Computed values

We ran r2SCAN+rVV10 on the reaction O-H* + WF6 → O-WF5* + HF on non-crystalline SiO2 with 4.1 surface OH groups per square nanometer (1.45 nm² cell) (remark: one patch of a glass that a learned potential made; the slab has a lower form) and found that its W-O distance of the bond formed in the reaction, in the product geometry is 1.87 Å.